crystal  symmetry  theory  result
orthorhombic Y₇Al₂Te₂  Imm2  r2SCAN  nearest-neighbour Y–Al distance 2.97 Å; nearest-neighbour Y–Te distance 3.08 Å
tetragonal Ca₃Sn₂  P4/mbm  r2SCAN  NN Sn–Sn separation 2.91 Å; nearest-neighbour Ca–Sn distance 3.28 Å
orthorhombic C₃H₇CoNO₇  P2₁2₁2₁  r2SCAN+U+rVV10  nearest-neighbour H–O distance 1.00 Å; nearest-neighbour N–H distance 1.04 Å; nearest-neighbour H–C distance 1.10 Å; nearest-neighbour C–O distance 1.25 Å; nearest-neighbour Co–O distance 2.06 Å
trigonal Au₃Sb₂  P3̄m1  r2SCAN  nearest-neighbour Au–Sb distance 2.80 Å
triclinic Na₃(H₂SO₄)(HSO₄)₃  P1  r2SCAN  nearest-neighbour H–O distance 0.99 Å; nearest-neighbour S–O distance 1.44 Å; nearest-neighbour Na–O distance 2.35 Å
LiSr2(CN2)I3  Fd-3m  r2SCAN  nearest-neighbour C–N distance 1.23 Å; nearest-neighbour Sr–N distance 2.63 Å; nearest-neighbour Li–I distance 2.93 Å
monoclinic Pb₃(IO₃)₂Cl₄  C2/c  r2SCAN  nearest-neighbour I–O distance 1.82 Å; nearest-neighbour Pb–O distance 2.50 Å; nearest-neighbour Pb–Cl distance 2.90 Å
cubic NaMgRhH₆  F4̄3m  r2SCAN  nearest-neighbour Rh–H distance 1.64 Å; nearest-neighbour Mg–H distance 2.40 Å; nearest-neighbour Na–H distance 2.40 Å
cubic Na₂Mg₂F₇  Fd3̄m  r2SCAN  nearest-neighbour Mg–F distance 1.96 Å; nearest-neighbour Na–F distance 2.22 Å
tetragonal ScZr₂Ni₂  P4/mbm  r2SCAN  NN Ni–Ni separation 2.57 Å; nearest-neighbour Zr–Ni distance 2.71 Å; nearest-neighbour Sc–Ni distance 2.90 Å
Y4Mg3Fe  P4/mmm  r2SCAN  nearest-neighbour Y–Fe distance 3.06 Å; nearest-neighbour Y–Mg distance 3.29 Å
orthorhombic V₅Ru₆Zn  Immm  r2SCAN  nearest-neighbour V–Ru distance 2.57 Å; nearest-neighbour Ru–Zn distance 2.60 Å